Computed values

- wurtzite-structure Al0.67Sc0.33N with 4.17% of its cation sites occupied by Lu, stress-free, Al30Sc16Lu2N48 SQS supercell, one configuration: DFT-r2SCAN (remark: the same calculation in r2SCAN+rVV10 missed its lab check) basal-plane high-frequency permittivity ε∞,11, 3 ∥ c 5.05, ε∞ (E ∥ c) 5.28
- AlMe2Cl adsorbed on hydroxylated α-Al2O3(1-102), with 4.1 terminal OH and 4.1 bridging OH per nm², adsorbed as the whole molecule, 0.82 per square nanometre: ωB97M-V//r2SCAN+rVV10 (remark: not checked against measurements; counts from the monomer, though the vapour can be largely dimers) E_ads (negative for stable adsorption) -2.43 eV
- the gas-phase dissociative ionization e⁻ + GaH(PH3) → GaH⁺ + PH3 + 2 e⁻: ωB97M-V//ωB97X-D3(BJ) (remark: not checked against measurements) thermodynamic energy threshold E_thr at 0 K 8.63 eV
- sphalerite (zinc sulfide), interstitial H atom complexed with an interstitial H atom, lowest-energy structure taken separately for each charge: DD-r2SCAN (remark: the pair may not be bound; not checked against measurements) (0/2+) defect level above the top of the valence band 0.88 eV, pressure coefficient of ε(+2/0) − EV -67 meV/GPa, linear pressure coefficient of E_CBM − ε(+2/0) 129 meV/GPa
- the reaction SiHBr* → SiH* + Br* on Si-terminated TaSi2(10-12): rev-vdW-DF2 (remark: this method missed its lab check; the surface itself rearranges) intrinsic activation energy of the surface step, from the adsorbed reactant 0.60 eV
- reaction NbF5(g) + Si2Cl6(g) + 11/2 H2(g) → NbSi2(s) + 6 HCl(g) + 5 HF(g): CCSD(T) with measured sublimation enthalpies and rev-vdW-DF2's formation energy of the solid 298 K reaction enthalpy 6.05 eV
- amorphous oxide with a metal composition of In:Ga:Zn = 5:1:3, In atom (bonded to 6 O at 2.11 to 2.35 Å), defect-free, melt-quenched sample 2: LAK on r2SCAN geometries (remark: such values missed their lab check, which had only other elements; a learned potential made the glass; the sign means little, as η is near 1) C_Q (e²qQ/h) of ¹¹⁵In 125 MHz
- an antiparallel bilayer of ZrSe2 in AbC AcB stacking, under a vertical pressure of 4 GPa, sites lettered from the bottom, anions in capitals: optB86b-vdW (remark: not checked against measurements) energy of the valence band top measured from the vacuum level above -5.617 eV, CBM vs. vacuum (top surface) -5.267 eV
- bare W(110), ordered monolayer of the carboxylic acid C11H5F17O2 (R-COOH → RCOO* + ½ H2, R = 1H,1H,2H,2H-perfluorodecyl), 2.83 molecules per nm², 1 per cell: rev-vdW-DF2 (remark: this kind of calculation missed its lab check; such changes were mostly too negative) ΔΦ -0.92 eV
- reaction AlH2(EtCp)* → AlH(EtCp)* + H* on Al/Co-terminated CoAl(110): optB88-vdW//rev-vdW-DF2 (remark: the same calculation in rev-vdW-DF2 missed its lab check) intrinsic activation energy of the surface step, from the adsorbed reactant 0.06 eV, transition-state energy relative to the gas-phase reactant -3.57 eV
- m-zirconia, Sb dopant on a Zr site, q = +1, defect density 1×10²⁰ cm⁻³, without phonon-carrier scattering, orientational average: PBEsol (partly with r2SCAN force constants) + T-matrix and Boltzmann transport (remark: the same calculation in r2SCAN missed its lab check on dopants that give free carriers; the defect's scattering is probably a little low; the host's anharmonic force constants fit less well than usual) κL at 200 K 13.2 W m-1 K-1, κL at 400 K 6.96 W m-1 K-1, κL at 600 K 4.96 W m-1 K-1
- dissociative electron ionisation of isolated RhO(OH)2 (products: RhO(OH), OH⁺, 2 e⁻): CCSD(T)//ωB97X-D3(BJ) (remark: not checked against measurements; some of this molecule's thresholds have a large triples correction) thermodynamic energy threshold E_thr at 0 K 16.05 eV